Calculated properties

theta-Al₂O₃(110) surface (C2/m), 5.7 Å film; DFT (PBE); electron affinity 3.24 eV; vs lab value: Al2O3 (phase not stated): electron affinity = 1.35 eV